Computed values

| crystal | system | method | remark | result |
|---|---|---|---|---|
| SiCl4 on the mixed nickel/silicon-terminated NiSi (111) surface | - | optB88-vdW//rev-vdW-DF2 | the same calculation in rev-vdW-DF2 missed its lab check on binding energies | adsorption Gibbs free energy ΔG_ads(T, p) at T = 200 °C and p = 10 Pa, harmonic approximation 0.66 eV; adsorption Gibbs free energy ΔG_ads(T, p) at T = 300 °C and p = 10 Pa, harmonic approximation 0.89 eV; adsorption Gibbs free energy ΔG_ads(T, p) at T = 400 °C and p = 10 Pa, harmonic approximation 1.11 eV |
| (111) surface of silicon with one H atop every top-layer Si atom | etch step (*Si)3SiH + NH3(g) → (*Si)2SiH(NH2) + *SiH (NH3 breaking the Si-Si back bond), 1.15 nm² cell | RPBE//r2SCAN+rVV10 | not checked against measurements | E_ads of the reactant prior to reaction (more negative = stronger binding) 0.09 eV; reaction energy ΔEr from the isolated reactants to the product 1.21 eV; ΔE (separated reactants → product, best site) 1.10 eV |